Calculated properties

At the r2SCAN ΔSCF on r2SCAN+rVV10 geometries level, a Ru atom (in HO2Ru; bonded to H and 2 O, and to C of the surface) of reacted RuO4 (split into HORu (with H from the slab, on C) and 3 × O (on Si)) on Si(111), with one CH3 on each top Si atom (coverage 0.87 per nm²) (remark: not checked against measurements; other products may be lower; less sure for a transition metal in a compound) shows an initial-state contribution to the Ru 3d5/2 core-level shift relative to Ru bonded to 4 O in gas-phase RuO<sub>4</sub> of -7.94 eV.
At the DFT-r2SCAN level, an In atom (bonded to 5 O and 1 H; to 6 O without the defect; 2.02 Å from the defect) at an O vacancy holding one H (charge -1; as H on metal; the missing O was bonded to 1 In, 1 Ga and 1 Zn; nearest metals Ga at 1.7 Å, In at 2.0 Å, Zn at 2.2 Å, Ga at 3.2 Å and Ga at 3.7 Å) in amorphous indium gallium zinc oxide with an atomic ratio of In:Ga:Zn = 1:4:1 (remark: not checked against measurements; a learned potential made the glass; metals trap two of the electrons, and in HSE06 such forms are almost never as stable as charge +1; without the cell's charged background, about 0.2 eV higher per unit of positive charge; with the core hole its sign may differ) shows an initial-state contribution to the In 1s binding energy shift from the average over In atoms in the defect-free film of 0.53 eV and a ΔE<sub>B</sub>(In 1s, initial state) with respect to the same site in the defect-free cell of 0.51 eV.